First-principles data

Calculations on the etch step HBr(g) → Br (on 1 Zr) + H (on 1 O), with the surface's Zr-F and Zr-F formed, and O-Zr and Zr-F parted (HBr splitting its H-Br bond, starting over Zr and O) on fluorinated m-ZrO2(-111) at 18.0 F/nm² (1.33 nm² cell) with r²SCAN+rVV10 (remark: the saddle covers only a later part of the step; the surface is metastable, as it has a lower form; charges from the smooth valence density) yield a total Bader charge of the atoms that came from the gas (at the transition state) of 0.05 e.
With r²SCAN+rVV10, we obtain for the etch step CHF3(g) → CF2 (near the surface, with no covalent bond to it) + F (on 1 Al) + H (on 1 N) (CHF3 breaking its C-F bond) on clean AlN(10-10) (0.93 nm² cell) (remark: other bonds change too; charges from the smooth valence density) a total Bader charge of the atoms that came from the gas (at the transition state) of -0.19 e.